Calculated properties

Q: What does HSE06 give for KAlH4 (C2/c)?
A: The formation energy is -0.23 eV per atom.
Experimentally, KAlH4 (Pnma) has a formation enthalpy of -183.7 kJ/mol, or -0.3173 eV/atom (single crystal, 298 K).

Q: What does r2SCAN give for EuCO3 (P21/m)?
A: The formation energy is -2.38 eV per atom.

Task: estimate the r2SCAN+rVV10 result for AlPd2NaO6 (R3).
Answer: formation energy -1.38 eV per atom

Q: What does r2SCAN+U give for MnNaF3 (Fddd)?
A: The formation energy is -2.92 eV per atom.